CoIn3 in P42/mnm, #136, +2.25% [110] uniaxial strain, lateral dimensions fixed
functional: r2SCAN
mean distance to the nearest neighbour: 2.612 Å
shortest distance from Co to its first shell of neighbours: 2.589 Å
longest distance from Co to its first shell of neighbours: 3.026 Å

CoO4V in Cmmm, #65, +2% (100) biaxial strain, out-of-plane dimension fixed
functional: r2SCAN
mean distance to the nearest neighbour: 1.885 Å
shortest distance from O to its first shell of neighbours: 1.871 Å
longest distance from O to its first shell of neighbours: 1.938 Å